First-principles data

compound	system	theory	remark	result
4H-carborundum	B(C)–P(C), 4H structure, net charge 0, on one carbon site having 4 silicon atoms 1.89 Å away and another having 4 between 1.88 and 1.90 Å away	r2SCAN	-	Bader charge of C (mean over 5 atoms 4.1 Å from the defect's centre) -2.73 e; Bader charge of Si (one atom 4.5 Å from the defect's centre) 2.73 e; Bader charge of C (one atom 4.7 Å from the defect's centre) -2.74 e
distorted, bare (100) slab of cubic TaN	C atom (bonded to 2 F and C, and to Ta of the surface; C-F 1.38 to 1.42 Å, C-C 1.53 Å, C-surface Ta 2.27 Å) of intact adsorbed hexafluorobutadiene, 0.65 nm⁻² coverage	r2SCAN on r2SCAN+rVV10 geometries	the thin slab distorts; the surface is metastable, as it has a lower form; at best metastable, as a reacted form is lower	Bader charge of C (ground state) 0.83 e; Bader charge of C (with the core hole, counting its charge) 0.16 e; adsorbate's gain of Bader electrons with the core hole (which overstates the charge transfer) 0.68
hydroxylated α-Al2O3(0001), with 15.3 bridging OH per nm²	C atom (in C4H10AlO3; bonded to 3 H and C) of the adsorbed product of the step O-AlEt2* + O3 → O-AlEt(CH2CH2-OOOH)* (earlier: AlEt3 monomer binds at O-H and loses Et as C2H6), coverage 0.73 per nm²	r2SCAN on r2SCAN+rVV10 geometries	the product may have lower forms	Bader charge of C (ground state) 0.06 e; Bader charge of C (with the core hole, counting its charge) -1.08 e; adsorbate's gain of Bader electrons with the core hole (which overstates the charge transfer) 0.08
α-cristobalite SiO2(101) with 2.4 OSiMe3 and 2.4 OH per nm²	C atom (in a molecule with no bond to the surface; bonded to 3 H and C; one of 2 alike) of intact adsorbed 3-hexyne, coverage 0.61 per nm²	r2SCAN on r2SCAN+rVV10 geometries	one of several forms of this termination; at best metastable, as a reacted form is lower	Bader charge of C (ground state) 0.01 e; Bader charge of C (with the core hole, counting its charge) -1.09 e; adsorbate's gain of Bader electrons with the core hole (which overstates the charge transfer) 0.07; range of the initial-state C 1s shifts over the like atoms (highest less lowest) 0.20 eV
surface-hydroxylated m-HfO2(-111) (2.3 OH_t and 2.3 OH_br per nm²)	C atom (in C16H40N4Ta; bonded to N and 3 C) of reacted Ta(NtBu)(NEt2)3 (turned into C16H40N4Ta (with H from the slab, on O)), 0.57 nm⁻² coverage	r2SCAN on r2SCAN+rVV10 geometries	other products may be lower	Bader charge of C (ground state) 0.48 e; Bader charge of C (with the core hole, counting its charge) -0.64 e; adsorbate's gain of Bader electrons with the core hole (which overstates the charge transfer) 0.11